First-principles data

compound  symmetry  system  method  remark  result
pentavanadium octasulfide (V₅S₈)  C2/m  Ta_V (site 2 of 3), 1 in 10  r2SCAN+D3(BJ)  doubtful: it includes the strain energy of another functional's geometry  substitution energy -0.86 eV
Pb₂SO₄F₂  C2/c  -  DFT-PBEsol  -  calculated smallest direct gap 3.747 eV
alpha-zinc orthovanadate  -  As_Zn (site 1 of 2), 1 in 6  r2SCAN+D3(BJ)  -  net spin moment of the cell 1 μB; largest spin moment on one atom 0.743 μB
Sc₆Mg₂O  Fm3̄m  (111) slab, 10.4 Å film  DFT-r2SCAN  -  mean distance to the nearest neighbour 2.432 Å; distance between the film's outermost nuclei 7.885 Å; shortest distance between two atoms 2.184 Å
Ni₂Co₅  C2/m  (001) slab, 16.2 Å film  DFT-r2SCAN  -  density of states within about 0.2 eV of the Fermi level 0.832 states/eV per atom; spin polarisation near the Fermi level -68.02 %; largest spin moment on one atom 2.177 μB
Al₅Ni₂Ti  I4/mmm  (100) slab, 7.8 Å film  DFT-r2SCAN  -  density of states within about 0.2 eV of the Fermi level 0.502 states/eV per atom
silica (SiO₂)  C2/m  Pd_Si (site 1 of 2), 1 in 12  PBEsol+SOC  -  net spin moment of the cell 1.985 μB; largest spin moment on one atom 0.788 μB; largest orbital moment on one atom, in size 0.011 μB
Co₃FeSc₄  -  film, in (100) orientation,, about 9 Å thick ({110} on the underlying cubic axes), with Ir for the outermost Co  DFT-PBEsol  -  density of states within about 0.2 eV of the Fermi level 0.961 states/eV per atom; spin polarisation near the Fermi level -37.95 %; largest spin moment on one atom 2.034 μB
SnPdRhHf  F4̄3m  (110) slab, 4.6 Å film  DFT-r2SCAN  -  calculated band gap 0.00 eV
Ti3Ni2  P4/mmm  (110) surface, 8.4 Å film  HSEsol  doubtful: it includes the strain energy of another functional's geometry  surface energy 1.72 J/m²
IrNb₈  I4/mmm  (100) slab, 4.8 Å film  DFT-PBEsol  -  surface energy 2.90 J/m²
MgLaGa2Al  I-4m2  neutral Mg-on-Ga antisite, 25-atom cell, from the pure elements  TM  doubtful: it includes the strain energy of another functional's geometry  formation energy 1.02 eV
FeCr2Se4  C2/m  (110) surface, 13.6 Å film  DFT-HSE06  -  net magnetic moment 1.43 μB per atom
Zn₅Cd₅S₈Se₂  Cm  neutral V_Zn (site 5 of 5), 40-atom cell  r2SCAN+rVV10  doubtful: the moment doesn't fit the electron count, so bands are partly filled on this k-mesh  calculated widest gap near the Fermi level 1.580 eV; calculated gap between filled and empty levels 0.000 eV
Nb₂Ta₂CN  P3m1  -  DFT-r2SCAN  -  density of states within about 0.2 eV of the Fermi level 0.381 states/eV per atom
Pd₇Ta  C2/m  Li_Pd (next to 8 Pd and 4 Ta), 1 in 28  DFT-PBEsol  -  density of states within about 0.4 eV of the Fermi level 0.535 states/eV per atom
NiGdP  P6₃/mmc  Sb_P, 1 in 12  DFT-PBEsol  -  lattice constant a 3.912 Å; lattice constant c 15.47 Å; mean distance from the doped site to its 3 nearest neighbours 2.433 Å; change in volume per atom 2.151 %
Ba2Pt4Ga3Sb  C222  neutral Sb-on-Pt antisite (site 1 of 3), 30-atom cell  DFT-HSE06  -  density of states within about 0.4 eV of the Fermi level 0.326 states/eV per atom
MoCr4  I4/m  (100) surface, 16.1 Å film  DFT-r2SCAN  -  density of states within about 0.2 eV of the Fermi level 0.789 states/eV per atom
GaNiPdMn  I4̄m2  (100) slab, 3.8 Å film  HISS  -  work function 4.26 eV
PtCo₃Fe₃  I4mm  -  DFT-PBEsol  -  lattice constant a 2.783 Å; lattice constant c 20.96 Å; density 11.04 g/cm³; mean distance to the nearest neighbour 2.432 Å; mean distance from Co to its 8 nearest neighbours 2.450 Å
Al₅Mo  P6₃22  Hf_Mo, 1 in 8  DFT-r2SCAN  -  lattice constant a 4.891 Å; lattice constant c 8.887 Å; mean distance from the doped site to its 12 nearest neighbours 2.832 Å; change in volume per atom 1.380 %
NiPt₂CoFe₂  P4mm  -  DFT-r2SCAN  -  volume 12.9 Å³ per atom
TaZr₄N₄  I4/m  (001) slab, 9.2 Å film  rev-vdW-DF2  -  calculated band gap 0.00 eV
CdZnSr₄O₆  C2/m  -  DFT-PBEsol  doubtful: the cell and its end members may not have kept one structure  energy of mixing from Sr2ZnO3 and Sr2CdO3 in the Immm structure -2.117 meV/atom
GaAl₃S₄F₄  P3m1  -  rVV10  -  volume 19.3 Å³ per atom
Fe2Co3Pt2Ni  C2  Li substituting for Ni, 1 in 4  DFT-HSE06  doubtful: it includes the strain energy of another functional's geometry  substitution energy -0.20 eV
Ba5Al6  P-6m2  La substituting for Ba (16-fold site), 1 in 15  DFT-HSE06  -  density of states within about 0.4 eV of the Fermi level 0.550 states/eV per atom
CoMo₂B₂  Immm  (100) slab, 6.3 Å film  r2SCAN+rVV10  -  calculated band gap 0.00 eV
Al₂MnCr  P4mm  (110) slab, 10.2 Å film  HSEsol  -  density of states within about 0.2 eV of the Fermi level 0.339 states/eV per atom
BiPd₉Hf₂  P4/mmm  neutral V_Pd (site 4 of 4), 24-atom cell  DFT-HSE06  -  density of states within about 0.4 eV of the Fermi level 0.294 states/eV per atom
W₂Nb  P3̄m1  (101̄0) slab, 7.8 Å film  DFT-HSE06  -  density of states within about 0.2 eV of the Fermi level 0.700 states/eV per atom